DFT results

F at the Ir Σ3 (112)[1-10] symmetric tilt GB (fcc), solute coverage of one atom per 0.72 nm²; RPBE (remark: the same calculation in r2SCAN missed its lab check); min E_seg vs. substitutional solute in bulk Ir (E_seg < 0: segregation favored) -1.31 eV
adsorbate-free Ru(0001) surface, ordered monolayer of the alkyne C6H10 (R-C≡CH → RCC* + ½ H2, R = butyl), coverage 3.97 molecules nm⁻², 1 per surface cell; rev-vdW-DF2; number of gauche dihedrals in the tail chains 0 per cell; average number of bonds anchoring the adsorbate to the surface 6 per molecule; average adsorbate–substrate bond length d(C–Ru) 2.17 angstrom
silanol-terminated alpha-cristobalite SiO2 (101) surface, 4.9 OH nm⁻², all single silanols, etch step (*NH)(*O)2SiF + HF(g) + H2O(g) → (*O)2SiF2···*NH2 + H2O(g) (HF adding across the Si-N back bond, with H2O as the proton's relay; NH in place of one of the site's O neighbours), 1.63 nm² slab cell; r²SCAN+rVV10; ZPE correction to Ea (from the adsorbed state) 0.01 eV; zero-point energy correction to the transition-state energy, relative to the separated reactants 0.20 eV; zero-point-energy correction to the reactant co-adsorption energy before reaction 0.19 eV; zero-point energy correction to the reaction energy, from separated reactants to separated products 0.16 eV
zinc-blende BP (F-43m), interstitial O, neutral; r²SCAN + T-matrix (remark: not checked against measurements; rough, as an atom is too loosely held to be harmonic); resonance frequency for phonon scattering 1.6 THz
an O vacancy near the interface of amorphous Al2O3 on amorphous InGaZn4O7, 0.1 Å into the amorphous Al2O3 from interface 1, total charge +2, reaction: H in the O vacancy + H on a nearby anion → the vacancy + H2; r2SCAN meta-GGA (remark: one path at one site in one model; an end point may not be fully relaxed; more than one step, with one saddle converged; the path dips below its start; only H's modes are counted; not checked against measurements); zero-point energy of the transition state minus that of the reactant state, with hydrogen -0.137 eV; zero-point energy correction to the forward activation energy, with deuterium -0.097 eV; ΔZPE of the reverse barrier with hydrogen -0.093 eV; ZPVE correction to the reverse reaction barrier with D -0.066 eV; ΔZPE of reaction for H -0.044 eV; ZPE correction to the reaction energy (D) -0.031 eV
Al3Ir (P6_3/mmc), random distribution of Al on the Ir sublattice, 6.2 defects per 100 lattice sites, i.e. 25% of the Ir sublattice; DFT (PBEsol) (remark: the perfect host distorts too; the lattice partly rebuilt itself on relaxing; a cell changed shape, which a film might not allow); root-mean-square displacement of atoms from their ideal lattice positions 0.56 angstrom; largest principal strain against the perfect crystal at equal volume (in any cell, uncertain by up to 2 points) 3.1 %
Zr2Cd (I4/mmm), DFT-r2SCAN optimised crystal structure; r²SCAN + Boltzmann transport with a constant mean free path (remark: not checked against measurements); transverse ordinary magnetoresistance Δρ/ρ0 (three-axis mean, B × mean free path = 100 T·nm) 1.4 %; transverse ordinary magnetoresistance Δρ/ρ0 (three-axis mean, B × mean free path = 1000 T·nm) 55 %; relative resistivity change from orbital motion in a longitudinal magnetic field, averaged over three axes at Bℓ = 100 T nm 0.74 %; relative resistivity change from orbital motion in a longitudinal magnetic field, averaged over three axes at Bℓ = 1000 T nm 18 %
AlN(0001), with NH2 on three in four of the top Al atoms and NH3 on the rest, surface N atom (bonded to 2 H and N; accepting 2 H bonds from N; 1.1 Å above the adsorbate-free surface's top heavy atom) beside reacted XeF2 (split into Xe (with no bond to the surface), F (with no bond to the surface) and F (on Al)), coverage 1.00 per nm²; PBEsol ΔSCF on r²SCAN+rVV10 geometries (remark: its lab check passed, but had no case like this; the slab has an unscreened polarization field; the slab's own field lowers the top's lines by roughly 0.55 eV against the substrate's; other products may be lower); N 1s BE (vs. E_vac of the adsorbate-free surface, one-point calibration to experiment) 403.57 eV; binding energy offset of the nitrogen 1s photoemission peak from the substrate's own peak 2.73 eV
wurtzite Al0.75Sc0.25N with 4.17% B on the cation sublattice, stress-free, single Al34Sc12B2N48 special quasirandom structure, collective polarization reversal through the hexagonal-BN-like intermediate; HSE06 on r²SCAN+rVV10 geometries; theoretical energy band gap (at the transition state) 2.8 eV
amorphous InGaZnO4 with 6.9 OH per nm², surface O atom (bonded to H and Ga, and to Hf of the adsorbate; 0.8 Å above the adsorbate-free surface's top heavy atom) beside the adsorbed product of the step O-H* + HfCl4 → O-HfCl3* + HCl, coverage 0.86 per nm²; r²SCAN on r²SCAN+rVV10 geometries (remark: one small patch, and a learned potential made the glass; the surface is metastable, as it has a lower form; the product may have lower forms); net Bader charge of the oxygen atom in the ground state -1.29 e; net Bader charge of the core-ionized oxygen atom, core-hole charge included -0.79 e
slab model of the monoclinic HfO2 (010) surface (P21/c, free-standing, 6 cation layers), 1 NH3 adsorbed on each surface per 26 Å² cell; HSE06 on r²SCAN+rVV10 geometries (remark: this method missed its lab check; sensitive to the arrangement of H; the k-mesh can miss a band edge); ionization energy from the bulk VBM averaged over both surfaces 7.36 eV
B at the Σ5 (310)[001] symmetric tilt grain boundary in fcc Cu, interstitial, 2.47 solute atoms per nm²; PBEsol + Landauer transport (remark: the same calculation in r2SCAN missed its lab check on pure metals' clean boundaries; may not be converged); ΔγGB (specific resistance change from the clean GB) 0.073 fΩ m²; AR 0.224 fΩ m²; average reflection probability R 20.4 %; Landauer–Büttiker conductance per unit area 0.9126 ×10¹⁵ S/m²
elementary step CH3C(CH)CH2* → CH3C(CH)CH* + H* on the N-terminated (10-11) surface of ε-phase TaN; rev-vdW-DF2; C-H bond length in the transition state (breaking bond) 1.50 angstrom; magnitude of the TS imaginary frequency with the slab atoms held fixed 1127 1/cm; Q_ads^TS (Bader, net) -1.32 e; zero-point vibrational energy correction to the forward reaction barrier -0.06 eV
surface decomposition of Al(CH3)* to Al* + CH3* on the mixed Al/Sc termination of Al3Sc(111); harmonic transition-state theory on r²SCAN+rVV10//rev-vdW-DF2 (remark: the same calculation in rev-vdW-DF2 missed its lab check on barriers; a stray imaginary mode, so a lower structure may lie near); log10 k_fwd (s⁻¹) at 200 °C -0.7; log10 k_fwd (s⁻¹) at 300 °C 1.8; log10 k_fwd (s⁻¹) at 400 °C 3.5; log10 of the reverse reaction rate per site in s⁻¹ at unit coverages and 300 °C 5.3
bare Rh(111) slab, N atom (bonded to 2 C and Hf, and to Rh of the surface; one of 3 alike) of intact adsorbed HfCp(NMe2)3, adsorbate coverage of 1.01 per nm²; RPBE ΔSCF on r²SCAN+rVV10 geometries (remark: not checked against measurements); N 1s XPS chemical shift vs. gas-phase Hf(C5H5)[N(CH3)2]3 (N bonded to 2 C and Hf) after adding the surface's pre-adsorption work function 1.12 eV
monoclinic Ga2O3, copper-for-gallium substitution, octahedral Ga site, neutral charge state, 2 unpaired electrons, defect concentration 1 × 10²⁰ cm⁻³, directionally averaged; HSE06 (partly with r²SCAN force constants) + T-matrix and Boltzmann transport (remark: the same calculation in r2SCAN missed its lab check; leaves out scattering by the defect's spin or reorientation); phonon thermal conductivity at room temperature with mean free paths limited to 20 nm by boundary scattering 5.51 W/m·K; phonon thermal conductivity at room temperature with mean free paths limited to 100 nm by boundary scattering 8.84 W/m·K; phonon thermal conductivity at room temperature with mean free paths limited to 1000 nm by boundary scattering 13.2 W/m·K